Simulation summary

AsPd5Zn [P4/mmm], at the lattice parameters of MgPd5As by hybrid DFT (HSE06) -> lowest Γ-point phonon frequency excluding acoustic modes (imaginary reported as negative) 78.12 cm^-1